Computed values

Formula & Space group & System & Theory & Remark & Result \\
\hline
wurtzite gallium(III) nitride & - & N interstitial paired with substitutional Fe on the Ga site ($\mathrm{N_{i}}$–$\mathrm{Fe_{Ga}}$), net spin moment: 4 μB for charge 0, 3 μB for charge -1 & DFT (r2SCAN) & such energies were too low in their lab check & vertical excitation energy from the defect level to the CBM, initial charge state -1 0.59 eV; vertical PL energy, valence band hole captured by the defect at q = -1 1.78 eV \\
cubic purple gold & Fm$\bar{3}$m & Br at a vacancy trap on the Al sublattice, bromine with 4 Au and 6 Al in its coordination shell & RPBE on rescaled r2SCAN geometries & not checked against measurements; the lowest interstitial has a host atom off its site, which may take a high barrier to reach; in the undisturbed crystal it would dissolve less, bind to vacancies much more strongly and perhaps move faster & ZPE-uncorrected E$_{bind}$(Br_i–vacancy) with attraction taken as positive 2.27 eV; E$_b$(Br–vacancy) for interstitial Br (positive = bound, incl. r²SCAN ZPE) 2.27 eV \\
amorphous multicomponent oxide with In, Ga and Zn cations in a mole ratio of 5:1:6 & - & In atom (bonded to 5 O; to 6 O without the defect; 2.56 Å from the defect) at an O vacancy (charge 0; the missing O was bonded to 3 In; nearest metals In at 1.5 Å, In at 2.2 Å, In at 2.6 Å, In at 3.5 Å and Zn at 3.5 Å) & DFT (r2SCAN) & such values missed their lab check, which had only other elements; a learned potential made the glass; includes a lasting rearrangement of the glass; the sign means little, as η is near 1 & indium-115 quadrupolar coupling C_Q 280 MHz; asymmetry parameter η of the electric field gradient tensor 0.94 \\
periclase (magnesia) & - & substitutional N on the O site paired with substitutional B on the Mg site (NO–BMg), charge -1, spin 1/2, about Cs symmetry, nucleus: O with 5 Mg at 1.97 to 2.08 Å, 2.4 Å from the atom with the most spin, mean of 2 alike & r2SCAN on HSE06 geometries & this charge is never the stable one & ¹⁷O NQCC 0.80 MHz; net unpaired spin inside the atomic Voronoi polyhedron 0.042 electrons \\
the reaction Ru(CO)2* → Ru(CO)* + CO* on Ru/Si-terminated CsCl-type RuSi(110) precovered with 8.2 SiCl per nm² & - & 0.97 nm² cell & r2SCAN+rVV10//rev-vdW-DF2 & this method puts whole depositions too far uphill; the surface itself rearranges; the layer rearranges into a higher form than its reference, and a lower one may exist; the layer rearranges into a lower form than its reference; the layer has a lower arrangement that the search missed; the search may have missed a lower arrangement of the layer; the layer is metastable & reaction energy E$_{rxn}$, non-interacting separate adsorbates -3.08 eV \\
Si(NH$_2$)(OH)$_2$-N(SiH$_3$)$_2$ + 2 HF reaction in water (Si–N cleavage, silicon nitride cluster model) & - & 3 extra explicit H2O, [preassociated etchant] = 1 M, associative mechanism & LC-ωPBE-D3(BJ)/SMD//B3LYP-D4 & this method missed its lab check & ΔG(separated reactants → adduct IM3) at 25 °C -37.5 kJ mol⁻¹; fourth transition-state free energy with respect to infinitely separated reactants (3 hydrogen transfers, 25 °C) -2.9 kJ mol⁻¹; relative Gibbs energy of intermediate 4 (adduct, 25 °C, separated reactants taken as zero) -51.5 kJ mol⁻¹; Gibbs free energy of the fifth transition state (Si–N bond cleavage) relative to the separated reactants at 25 °C -35.1 kJ mol⁻¹; product-complex free energy at 25 °C, referenced to the free reactants -85.7 kJ mol⁻¹ \\
amorphous Si$_2$N$_2$O with NH$_2$ (1.7 nm⁻²), OH (3.4 nm⁻²) and NH (3.4 nm⁻²), after adsorption of HCl at 6.8 nm⁻² & - & A = 1.18 nm² per surface cell & r2SCAN+rVV10 & a rebuilt layer, which a real surface needn't reach; from a provisional projection; one patch of a glass that a learned potential made; the starting surface has a lower form & mean ICOHP per Cl–Si bond, added Cl with 1 Si neighbours -7.88 eV; ⟨ICOBI⟩(Cl–Si), added Cl, CN_Si = 1 0.88 \\
gaseous ZnMe(vinyl) & - & name: methyl(vinyl)zinc & binary-encounter-Bethe (BEB) theory on Hartree-Fock orbitals with an ωB97M-V threshold & not checked against measurements & 10 eV total electron ionisation (EI) cross-section 0.0879 Å² \\
C-doped Σ5 (310)[001] symmetric tilt grain boundary in bcc W & - & interstitial occupancy, solute areal density of 6.3×10¹⁴ cm⁻² & DFT (r2SCAN) & the solute changed the boundary's structure & shortest carbon-tungsten distance 2.27 Å; net Bader charge of the C solute atom -1.56 e; grain boundary expansion relative to the clean boundary, measured along the boundary normal 0.10 Å \\
CH$_2$OH(ad) on a Ru(10$\bar{1}$5) slab preloaded with 1.8 acac ligands per nm² & - & 1.69 nm² cell, acac: acetylacetonate & r2SCAN+rVV10//rev-vdW-DF2 & the same calculation in rev-vdW-DF2 missed its lab check on clean surfaces; the clean surface's cell may differ in width & adsorption energy relative to that on the clean surface (positive = destabilized) -0.14 eV \\
AlH2(CH3) adsorbed on Al/Ru-terminated RuAl(110) & - & - & r2SCAN+rVV10//rev-vdW-DF2 & the same calculation in rev-vdW-DF2 missed its lab check; a bond is so stretched that an adsorbate may be little more than its pieces; the slab's lower magnetic state isn't used & adsorption energy (negative values indicate binding) -4.42 eV; formation energy relative to Al(s), CH$_4$(g) and H$_2$(g) -2.67 eV \\
amorphous HfO2 on amorphous InGaZn4O7 & - & O atom (bonded to 3 Zn at 1.98 to 2.08 Å and 1 In at 2.15 Å; 2.9 Å from the defect's centre; 5.7 Å into the amorphous InGaZn4O7 from the interface) at an O vacancy (charge 0; 5.5 Å into the amorphous InGaZn4O7 from the interface) in a stack & r2SCAN ΔSCF on HSE06 geometries & atoms' shifts narrowly missed their lab check; one small model of the interface & O 1s core-level shift relative to the same atom in the defect-free structure -0.04 eV \\
bixbyite indium sesquioxide & - & substitutional Ti on the In site paired with substitutional Si on the In site (TiIn–SiIn), charge +2, C1 symmetry, local vibrational mode: the 3rd highest of 5 found about its light atoms & DFT (r2SCAN) & - & fraction of the mode's kinetic energy localized on the defect's Si atom 0.44; mode kinetic energy fraction on O at 1.69 Å from the defect Si atom (higher value of 2 such neighbors) 0.28; squared amplitude of the normalised mass-weighted eigenvector on one O atom at a distance of 1.70 Å from the defect Si 0.10; proportion of the vibrational mode's kinetic energy carried by an O neighbour 1.69 Å away from the Si of the defect (lesser share of 2 such neighbours) 0.07; vibration angle of the defect's Si atom from a ⟨110⟩ direction 16 ° \\
wurtzite aluminium nitride & - & substitutional Li on the Al site paired with substitutional Ca on the Al site (LiAl–CaAl), charge 0, spin 1/2, about C1 symmetry, nucleus: Al with 4 N at 1.84 to 1.99 Å, 1.99 Å from the atom with the most spin & hybrid DFT (HSE06) & - & ²⁷Al C$_Q$ 9.83 MHz; η$_Q$ 0.69; net unpaired spin inside the atomic Voronoi polyhedron 0.006 electrons; p-projected spin magnetization within the atom's PAW sphere 0.001 electrons; N$_d$↑ − N$_d$↓ in the atom's PAW sphere 0.003 electrons \\
Ga-doped antipolar orthorhombic Pbca ZrO$_2$ with 6.25% Ga on the cation sites and 1.56% charge-compensating O vacancies on the O sites & - & lattice-matched to the polar phase's (001) plane under +3% biaxial strain, own minimum-energy orientation, cation disorder from a single Zr$_{30}$Ga$_2$O$_{63}$ SQS & r2SCAN+rVV10 & - & volume/cation 34.52 Å^3; half the trace of the in-plane stress tensor (tensile positive) 10.4 GPa \\
α-cristobalite SiO2(101) with 4.9 single silanols per nm² & - & C atom (in CHMnO2; bonded to H and 2 O) of the adsorbed product of the step O-Mn(EtCp)* + HCOOH → O-Mn(O2CH)* + EtCpH (earlier: Mn(EtCp)2 binds at O-H and loses EtCp as EtCpH), coverage 0.61 per nm² & r2SCAN+rVV10 & the product may have lower forms & interatomic distance between bonded C and H atoms 1.10 Å; length of the shortest carbon–oxygen bond 1.24 Å; length of the longest carbon–oxygen bond 1.28 Å; height along the surface normal, measured from the adsorbate-free slab's topmost heavy atom 2.5 Å \\
orthorhombic dinickel silicide & Pnma & freestanding [001]-oriented nanowire, 0.76 nm in diameter,, wire stoichiometry Ni$_{20}$Si$_{10}$, 30 atoms in the 1D unit cell & RPBE on rescaled r2SCAN geometries & - & maximum atomic magnetic moment 0.22 μB; algebraically smallest magnetic moment on any atom (largest moment defined as positive) 0.00 μB; net magnetic moment per 30-atom cell (sum of atomic moments) 1.56 μB \\
ordered Hf$_{0.5}$Zr$_{0.5}$O$_2$ & P$\bar{1}$ & interstitial Pd ($\mathrm{Pd_{i}}$), atomically ordered alloy & DD-RSH-CAM & a lower state may be missing; less sure for a partly filled d or f shell; this method missed its lab check & (3+/2+) defect level above the top of the valence band 0.79 eV; (3+/2+) defect level below the bottom of the conduction band 5.73 eV; (2+/+) defect level above the top of the valence band 3.58 eV; (2+/+) defect level below the bottom of the conduction band 2.94 eV; (+/0) defect level above the top of the valence band 4.03 eV; (+/0) defect level below the bottom of the conduction band 2.49 eV \\
clean h-La$_2$O$_3$(0001) surface & - & surface O atom (bonded to H and 3 La; donating an H bond to O; 0.4 Å above the adsorbate-free surface's top heavy atom) beside reacted HCOOH (split into CHO2 (on La) and H (on O)), adsorption density 0.83 nm⁻² & HSE06 ΔSCF on r2SCAN+rVV10 geometries & its lab check passed, but had no case like this; the substrate's O line converged slowly; other products may be lower; a little less sure, as it converged slowly & O 1s BE shift from the substrate signal 2.71 eV \\
Ge-doped cubic SrTiO$_3$ (Pm-3m) with 3.7% of the Ti sites substituted (6.2×10²⁰ cm⁻³) & - & non-SOC calculation, ordered array of neutral impurities, host at its undoped r2SCAN lattice constants & LAK on r2SCAN geometries & not checked against measurements & number of free carriers per dopant atom in the host bands 0.00 \\
zincite (zinc(II) oxide) & - & interstitial H paired with substitutional Sn on the Zn site ($\mathrm{H_{i}}$–$\mathrm{Sn_{Zn}}$), net spin moment: 1 μB for charge +2, 0 μB for charge +1 & hybrid DFT (HSE06) & one charge is never the lowest (negative U); the pair isn't bound at some charges; such values missed their lab check & PL band width W(0 K) for electron capture by the +2 state 0.41 eV \\
hydroxylated β-Ga2O3(010), with 5.8 terminal OH and 5.8 bridging OH per nm² & - & surface Ga atom (bonded to 4 O, and to 2 O of the adsorbate; 1.9 Å below the adsorbate-free surface's top heavy atom) beside the adsorbed product of the step OH* + CF3COOH → O2CCF3* + H2O, coverage 0.73 per nm² & HSE06 ΔSCF on r2SCAN+rVV10 geometries & its lab check passed, but had no case like this; its calibration, in a metal, may not carry over; the product may have lower forms & Ga 2p3/2 binding energy (referenced to the vacuum level of the adsorbate-free surface, calibrated to one measured line) 1122.93 eV \\
N on O's site with added H near the interface of amorphous Al2O3 on amorphous InGa3Zn2O8 & - & 6.3 Å into the amorphous InGa3Zn2O8 from interface 1 & HISS & one site in one model; the passivant doesn't stay bonded at the defect; includes a wider rearrangement of the stack; an unsure charge correction; the same calculation in HSE06 missed its lab check & (+6/+5) charge transition level above the a-InGa$_3$Zn$_2$O$_8$ VBM 2.09 eV \\
NH$_2$-covered Al/Cu-terminated η2-CuAl(001) surface (axes b < c < a) & - & lateral cell area: 1.23 nm² & optB88-vdW//rev-vdW-DF2 & not checked against measurements; the surface itself rearranges; at best metastable in rev-vdW-DF2; may be far too high, as forms that rebuild the surface were set aside & mean energy of formation per adsorbate from NH$_3$(g) and H$_2$(g) at 9.7 per nm² -0.83 eV \\
the reaction cyclo[CH(SiI)CHCHCHCH]* → cyclo[CH(Si)CHCHCHCH]* + I* on Ni/Si-terminated NiSi(010) (axes b < a < c) & - & - & harmonic transition-state theory on optB88-vdW//rev-vdW-DF2 & the same calculation in rev-vdW-DF2 missed its lab check on barriers; the saddle has no imaginary mode on a rigid slab & log10 of the rate constant of the forward reaction in s⁻¹ at 200 °C 9.1; log10 of the rate constant of the forward reaction in s⁻¹ at 300 °C 9.8; log10 of the rate constant of the forward reaction in s⁻¹ at 400 °C 10.2; log10(k$_{rev}$/s⁻¹) at 300 °C, per site at unit coverages 9.4 \\
a shorted capacitor of polar (Pca21) Hf0.5Zr0.5O2 (001) between O-ended RuO2(100) electrodes & - & 8 cation planes thick, ordered alloy, rutile RuO2 strained to fit the film, abrupt single-domain model, polarization counted from cubic fluorite, with 1/2 H added for each outermost cation at its top interface, at the bottom electrode & TASK on r2SCAN+rVV10 geometries & the same calculation in r2SCAN+rVV10 missed its lab check; an electrode reconstructed; sensitive to spin; includes any change in the interface's bonding & change in electron Schottky barrier height on polarization reversal (P away from minus toward the electrode) 1.75 eV \\
GaAlSb2 & P-4m2 & Ru on Al's site, an ordered alloy & r2SCAN+rVV10 with HSE06 band edges & such peaks were too low in GaN & emission maximum assuming radiative hole capture by a center of charge 0 0.41 eV \\
SnSSe/SnS$_2$ heterobilayer (SnSSe on top, ordered S-Sn-Se from the bottom) at the midpoint between the AbC AbC and AbC BcA stackings & - & stacking order: bottom → top, anions: uppercase, in-plane lattices: strained to match & HSE06-D3(BJ) on r2SCAN+rVV10 geometries & not checked against measurements & dipole potential step (upper vacuum relative to lower vacuum) 317.7 mV \\
trigonal ditantalum carbide & P$\bar{3}$m1 & interstitial Cl ($\mathrm{Cl_{i}}$), another low-energy site, Cl takes the site of one C and kicks it out, Cl with 6 Ta neighbors and 0.01 Å from the nearest ideal C site, host C off-lattice & DFT (r2SCAN) & rough, from a coarse k-mesh & V$_{rel}$ 12.1 Å^3 \\
tetragonal rutile stannic oxide & - & substitutional Cd on the Sn site (CdSn), charge -1, spin 1/2, about C2h symmetry, nucleus: Sn with 6 O at 2.06 to 2.07 Å, 4.21 Å from the atom with the most spin, mean of 4 alike & r2SCAN on HSE06 geometries & - & net unpaired spin inside the atomic Voronoi polyhedron 0.000 electrons \\
tetragonal Ru$_2$Al$_3$ & I4/mmm & vacancy-mediated In diffusion, on the Al sublattice, in a pair with one Al vacancy & RPBE on r2SCAN geometries & not checked against measurements; an upper bound; activation energies built on it missed their lab check & migration barrier within the (001) plane 1.27 eV; upper bound on the barrier to 3D long-range migration, E$_m$ 3.46 eV; highest saddle-point energy for solute jumps, relative to the most stable solute–vacancy pair 0.52 eV \\
Zn$_2$SnO$_4$ (P$_{4122}$) with 12.5% Hf substitution for Sn (1.5×10²¹ cm⁻³) & - & non-SOC calculation, ordered array of neutral impurities, host at its undoped r2SCAN lattice constants & HSE06 on r2SCAN geometries & not checked against measurements & conduction electron group velocity as a fraction of the undoped band's at the filling level for one electron per dopant atom, corrected for folding by the dopant superlattice 0.99; retained spectral weight (unfolded conduction band, at the level for 1 electron/dopant) 96 %; Hf-projected weight of the conduction band at the E$_F$ expected for one electron per dopant 0.7 %; percentage contribution of the replaced atom to the undoped conduction band, at the level it would fill to if each dopant gave one electron 3.0 % \\